Computed values

## orthorhombic Si$_2$CN$_4$ [Aea2], Ge-on-C substitution
HSE06 results
remark: the host's gap may be too narrow
(+/0) donor level above the valence band: 0.35 eV
donor ionization energy (+/0): 5.47 eV
acceptor ionization energy (0/-): 2.90 eV
(0/-) acceptor level below the conduction band: 2.92 eV
(-/2-) double acceptor level above the valence band: 4.05 eV
(-/2-) double acceptor level below the conduction band: 1.76 eV

## H-passivated Si(100)-2×1 surface made up of H–Si–Si–H dimers, band of the symmetric C-H stretch of CH2 bonded to C and Si (mixed with the symmetric C-H stretch of CH2 bonded to two C; one mode per cell) at the reacting site after the step Si-H* + Si(nPr)Cl3 → Si-Si(nPr)Cl2* + HCl, 1.2 nm² cell
r²SCAN+rVV10 results
remark: the product may have lower forms
harmonic vibrational frequency: 2995 cm^-1
fundamental frequency in the Morse oscillator model: 2865 cm^-1
ω$_{harm}$ (D in place of H): 2179 cm^-1

## hydroxylated monoclinic HfO2(-111), with 2.3 terminal OH and 2.3 bridging OH per nm², N atom (bonded to 2 C and Zr; one of 2 alike) of intact adsorbed Zr(NMe2)4, coverage 0.76 per nm²
PBEsol ΔSCF on r²SCAN+rVV10 geometries results
remark: its lab check passed, but had no case like this; at best metastable, as a reacted form is lower
N 1s binding energy (referenced to the vacuum level of the adsorbate-free surface, calibrated to one measured line): 402.85 eV

## clean RuAl(110) surface, N atom (bonded to 2 C and Ta, and to Ru of the surface; one of 2 alike) of intact adsorbed Ta(NMe2)5, coverage 1.00 per nm²
RPBE ΔSCF on r²SCAN+rVV10 geometries results
remark: its lab check passed, but had no case like this; at best metastable, as a reacted form is lower
BE(N 1s) relative to the Fermi edge with single-line experimental calibration: 398.54 eV

## aqueous reaction between the HF$_2$⁻ anion and SiH$_3$-Br that breaks the Si–Br bond, 3 further explicit waters, etchant at 1 mol/L, associative path
LC-ωPBE-D3(BJ)/SMD//B3LYP-D4 results
remark: this method missed its lab check; no saddle was found, so a constrained structure stands in for it; in ωB97M-V/SMD it lies below a neighboring minimum, so is no barrier from that side
ΔG$_{TS1}$ relative to the sum of the isolated reactants (Si–F bond making, T = 25 °C): 26.1 kJ mol⁻¹

## an interstitial N2 molecule in amorphous InGaZnO4 of low density (5.24 g/cm³), mean over sites beside voids, Fermi level at the conduction band minimum, against N2 gas
HSE06 (relaxed in HSE06) results
remark: a learned potential made the glass; not checked against measurements; without dispersion
E^f (q = 0): 0.12 eV

## isolated neutral As–Pb atom pair, lowest electronic state found, relative to the separate atoms
scalar-relativistic LDA results
remark: not checked against measurements
two-body interaction energy at 0.8 Å separation: 598.0 eV
two-body interaction energy at 0.9 Å separation: 365.7 eV
two-body interaction energy at 1 Å separation: 225.6 eV

## adsorbate-free W (110) facet, surface W atom (bonded to 10 W, and to C and Al of the adsorbate; 0.1 Å above the adsorbate-free surface's top heavy atom) beside reacted AlMe2Cl (split into C2H6Al (on W) and Cl (on W)), coverage 0.88 per nm²
RPBE ΔSCF on r²SCAN+rVV10 geometries results
remark: its lab check passed, but had no case like this; other products may be lower
BE(W 4f7/2) relative to the Fermi edge with single-line experimental calibration: 31.26 eV
XPS chemical shift of W 4f7/2 from the substrate component: -0.13 eV

## bare (110) face of molybdenum, reaction Mo(NMe2)4 → Mo(NMe2)3* + NMe2* (Mo(NMe2)4 = tetrakis(dimethylamido)molybdenum) at a full inhibitor layer of acetylacetone (enol) (bound by Hacac → C5H7O2* + ½ H2; 3.3 per nm²), less one molecule per cell,, 1.54 nm² cell
optB88-vdW//r²SCAN+rVV10 results
remark: not checked against measurements; a structure isn't fully relaxed; from a constrained structure, not a true saddle
transition-state energy relative to the separated reactants: 0.74 eV
energy barrier with respect to the adsorbed state: 1.87 eV
shift of the transition-state energy by the inhibitor, inhibited less uninhibited surface, each at its best site: 4.58 eV

## N penetration into NiSi(111) (Ni/Si termination), axes b < a < c, the most weakly bound atom of an adsorbed layer of 5.2 N atoms/nm² (4 per cell), with the others left on the surface, from its most stable site on the surface to that up to 2.15 Å deep
rev-vdW-DF2 results
remark: not checked against measurements; the layer reconstructs the surface, and other reconstructions may be lower
overall activation energy (no ZPE): 2.13 eV
ZPE(TS) − ZPE(IS): -0.02 eV
pre-exponential factor at 300 °C: 7.7e+12 s⁻¹

## cubic GaAs [F$\bar{4}$3m], in tension along [211], other stresses relaxed
HSE06 on r²SCAN geometries results
remark: on a coarse k-mesh that may miss the band edges
E$_g$ at the highest stress reached with r2SCAN: 0.06 eV

## Si occupying Ti sites at the (113) twin plane in C54 TiSi$_2$, 2.79 solute atoms per nm², with a the shortest axis and c the longest
LAK + Landauer transport results
remark: the same calculation in r2SCAN missed its lab check on pure metals' clean boundaries; may not be converged
solute-induced increase in specific grain boundary resistance: 0.61 fΩ m²
area-normalized resistance: 2.27 fΩ m²
R̄: 57.9 %
ballistic Landauer conductance per unit area: 0.2546 ×10¹⁵ S/m²

## gaseous GaHBr, name: bromohydridogallium
ωB97M-V//ωB97X-D3(BJ) results
Ga 4p character of the excess-electron orbital in the relaxed anion: 36 %
Ga 4s character of the excess-electron orbital in the relaxed anion: 28 %
H 1s character of the excess-electron orbital in the relaxed anion: 20 %
Br 4p character of the excess-electron orbital in the relaxed anion: 13 %
r$_{rms}$ (added-electron orbital, anion at its optimized geometry): 2.1 angstrom

## the reaction Al(N(CH3)2)Br2* → AlBr2* + N(CH3)2* on Al-terminated Al3Ta(110)
r²SCAN+rVV10//rev-vdW-DF2 results
remark: this method puts whole depositions too far uphill
reaction energy relative to isolated adsorbed species, without coadsorbate interactions: 0.68 eV

## bare, unpassivated (0001) surface of the α polymorph of Al$_2$O$_3$, surface Al atom (bonded to 3 O, and to N of the adsorbate; 0.5 Å above the adsorbate-free surface's top heavy atom) beside the adsorbed product of the step SiMe3(NMe2) → SiMe3* + NMe2*, coverage 0.73 per nm²
PBEsol ΔSCF on r²SCAN+rVV10 geometries results
remark: its lab check passed, but had no case like this; the product may have lower forms
XPS chemical shift of Al 2p3/2 from the substrate component: -1.43 eV

## aqueous cleavage of the Si-N bond of Si(SiH3)(NH2)2-NHSiH3 (a cluster model of silicon-rich nitride) by OH⁻, 3 further explicit waters, etchant at 1 mol/L, associative path
ωB97M-V/SMD//B3LYP-D4 results
remark: this method missed its lab check; the change with temperature is unreliable; ωB97M-V's Si-N barriers are far below those from measured etch rates
ΔG‡ at 80 °C (maximum rise in G from the reactants or any prior minimum): 62.7 kJ mol⁻¹
log10(k$_{Eyring}$/s⁻¹) per bond at 80 °C with 1 mol/L etchant: 3.6